Calculated properties

Compound	Case	Functional	Remark	Result
AlN(10-10) with 1 ML of NH₂ on Al and 1 ML of H on N (1 ML = one per top-layer atom of that element)	surface N atom (bonded to H and Al, and to Si of the adsorbate; accepting 2 H bonds from N, donating an H bond to N; level with the adsorbate-free surface's top heavy atom) beside the adsorbed product of the step N-H* + SiH(NMe2)3 → N-SiH(NMe2)2* + HNMe2, coverage 1.08 per nm²	HSE06 ΔSCF on r2SCAN+rVV10 geometries	its lab check passed, but had no case like this; the product may have lower forms	N 1s binding energy (referenced to the vacuum level of the adsorbate-free surface, calibrated to one measured line) 401.21 eV; N 1s binding energy shift relative to the substrate peak 0.27 eV
gas-phase dissociative electron attachment e⁻ + GaBr3(NHMe2) → GaBr2(NHMe2)⁻ + Br	-	CCSD(T)//ωB97X-D3(BJ)	not checked against measurements	thermochemical onset at 0 K 1.52 eV